DFT results

DFT-PBEsol predicts that (In, Cl) co-doped rutile TiO2 with 1 In replacing Ti and 1 Cl replacing O in 8 formula units (most stable configuration found, cell and ions fully relaxed, Cm symmetry, ideal rutile axes (a ≤ b)) (remark: the same calculation in PBEsol on the r2SCAN+rVV10 structure missed its lab check) has an electronic dielectric constant along a of 6.23, a high-frequency dielectric constant along b of 6.14 and an ε∞ (E ∥ c) of 7.15. DFT (r2SCAN) gives an O atom (bonded to 2 In and 1 Ga at 1.89 to 2.21 Å) in amorphous In-Ga mixed oxide with a molar In-to-Ga ratio of 1:1 (pristine structure from quench run 2) (remark: such values missed their lab check; a learned potential made the glass) a ¹⁷O quadrupole coupling C_Q (eQV_zz/h) of 2.88 MHz and an electric field gradient asymmetry parameter of 0.82. PBEsol on HSE06 geometries predicts that a vacancy of O next to a vacancy of Zr in monoclinic ZrO2 in P21/c (charge -3, spin 1/2, on the O site with 3 Zr at a mean 2.09 Å, about C1 symmetry) has a net spin magnetization summed over all O sites of 0.29 electrons and a net spin magnetization summed over all Zr sites of 0.71 electrons. PBEsol ΔSCF on r2SCAN+rVV10 geometries gives an O atom (bonded to 3 Ru of the surface; accepting an H bond from O) of reacted O3 (split into H2O2 (with H2 from the slab, on Ru) and O (on Ru)) on 1 ML H(fcc)/Ru(0001) (coverage 0.99 × 10¹⁴ cm⁻²) (remark: not checked against measurements; other products may be lower) an O 1s binding energy shift relative to O bonded to O in gas-phase O3, after adding the work function of the adsorbate-free surface of -6.55 eV. PBEsol on rescaled r2SCAN geometries gives migration of the H interstitial in platinum dialuminide in Fm-3m, No. 225 (remark: not checked against measurements) an activation barrier for 3D migration neglecting zero-point vibrational energy of 0.30 eV. rev-vdW-DF2 predicts that the reaction Mo(CH2CHCH2)Cp(CO)2* → Mo(cyclo[CCHCHCHCH])(CH2CHCH2)(CO)2* + H* on Mo(110) precovered with 1.7 CH2CHCH2 per nm² (cell cross-section 1.75 nm^2) has a C–H distance in the transition state, breaking bond of 1.44 Å, an abs(ν_imag) at the TS, rigid slab of 849 cm-1, a net atomic Bader charges summed over the adsorbate in the transition state of -3.27 e and a ZPE correction to Ea,fwd of -0.18 eV. DFT (r2SCAN) predicts that tetragonal (P42/nmc) ZrO2 with Si on 6.25% of the cation sites (clamped to the polar phase's (111) plane at 0% biaxial strain, in its own lowest orientation, one quasi-random Zr30Si2O64 cell) (remark: the same calculation in r2SCAN+rVV10 missed its lab check) has a total energy difference with respect to the Pca2_1 ferroelectric film of -29.9 meV per formula unit. LDA on PBEsol geometries gives random vacancies on the Lu sublattice of Al3Lu in Pm-3m, No. 221 (5.8 defects per 100 lattice sites, i.e. 23% of the Lu sublattice) a DOS at EF of 0.30 states/(eV atom). a collision-limit estimate on ωB97M(2)//PBE0-D3(BJ) predicts that the gas-phase reaction InCl2(OEt) → InCl(OEt) + Cl (remark: not checked against measurements) has a log10 of the upper-bound first-order rate constant (s⁻¹) in the high-pressure limit at 200 °C of -23.3, a log10 of the upper-bound first-order rate constant (s⁻¹) in the high-pressure limit at 300 °C of -16.3 and a log10 of the upper-bound first-order rate constant (s⁻¹) in the high-pressure limit at 400 °C of -11.4. r2SCAN+rVV10 gives a C atom (bonded to 3 H and C; one of 3 alike) of intact adsorbed dicobalt hexacarbonyl tert-butylacetylene on O-covered Ir(111) (0.25 ML, fcc sites, 2×2) (coverage 0.98 × 10¹⁴ cm⁻²) (remark: at best metastable, as a reacted form is lower) an interatomic distance between bonded C and H atoms of 1.09 Å, a bonded C–C distance of 1.54 Å and a height along the surface normal, measured from the adsorbate-free slab's topmost heavy atom of 2.5 Å. DFT (r2SCAN) gives an O atom (bonded to 1 In, 1 Ga and 2 Zn; 3.77 Å from the defect) at interstitial H (charge +1; as a hydroxyl; nearest metals Zn at 2.4 Å, Zn at 2.6 Å, In at 2.7 Å, In at 2.7 Å and In at 2.8 Å) in a-InGaZnO (In:Ga:Zn = 2:2:1) (remark: such values missed their lab check; a learned potential made the glass) a ¹⁷O quadrupole coupling C_Q (eQV_zz/h) of 2.52 MHz and an electric field gradient asymmetry parameter of 0.83. RPBE//r2SCAN+rVV10 gives the reaction O-H* + (O)2WF4* → (O)3WF3* + HF (later ligand exchange; following O-H* + WF6 → O-WF5* + HF and then O-H* + O-WF5* → (O)2WF4* + HF; the grafted W is bonded to two O of the surface) on amorphous SiO2 surface bearing 4.1 OH groups per nm² (periodic surface cell, 1.45 nm²) (remark: r2SCAN+rVV10 missed its lab check on barriers; a higher saddle may lie on the way; may be largely strain; one patch of a glass that a learned potential made) a forward activation energy of 2.46 eV and a reverse activation energy from the adsorbed products of 0.09 eV. RPBE gives interstitial F in the Σ11 (113)[1-10] symmetric tilt GB of CaF2-structured NiSi2 (areal solute density 1/0.72 nm⁻²) (remark: not checked against measurements) a free-surface minus interface segregation energy per solute atom (Rice-Wang, negative = embrittling), with the most stable site on either fracture surface of -1.21 eV. RPBE//rev-vdW-DF2 predicts that CH3CH2CH3_ad → CH3CH2CH2_ad + H_ad on RhSi(011) (MnP-type, Si-terminated, axes b < a < c) (remark: the reactant is unbound in this method, so this means little) has an activation barrier relative to the adsorbed reactant of 1.35 eV. r2SCAN on r2SCAN+rVV10 geometries gives 2H-phase WSe2 (P63/mmc) with 6.25% substitution of As for Se (dopant density 2.0×10²¹ cm⁻³) (layered bulk crystal, periodic neutral dopants, pristine r2SCAN+rVV10 cell, no SOC) (remark: not checked against measurements) a dopant-induced VB edge shift (host-core reference) of 0.216 eV, a valence-band-edge spectral weight after doping of 88 %, a proportion of the VBM wavefunction residing on As of 8.2 %, an EC(doped) − EC(undoped) with the host cores aligned of 0.064 eV, a Bloch character retained by the conduction band edge of 96 % and a proportion of the CBM wavefunction residing on As of 0.7 %. PBE0-D3(BJ)/SMD//B3LYP-D4 gives the wet-etch step in which aqueous HF2⁻ breaks the Ti-O bond of the TiO2 cluster model TiF3-OTi(OH)3 (1 M etchant, 3 more waters treated explicitly, bond from the metal to the incoming group forms first) (remark: this method missed its lab check; the change with temperature is unreliable; the metal has fewer neighbors than in many solids, so may react far more easily than its film; the metal may hold too few waters; ωB97M-V's barriers on metals are below measured ones; forms with a further bridge, which can be much lower, were left out) a log10 of the per-bond transition state theory rate in s⁻¹ at 80 °C in 1 M etchant of 7.3.